## AuAg$_2$AsSe$_4$ (space group I$\bar{4}$)
r²SCAN results
density: 6.424 g/cm³
mean distance to the nearest neighbour: 2.481 Å
lattice constant a: 5.991 Å
lattice constant c: 11.57 Å
mean distance from the Au site to its 4 nearest neighbours: 2.577 Å

## HfTi4S3Se7 (space group P3m1)
r2SCAN+D3(BJ) results
lowest optical phonon at the zone centre (negative if imaginary): 15.36 cm⁻¹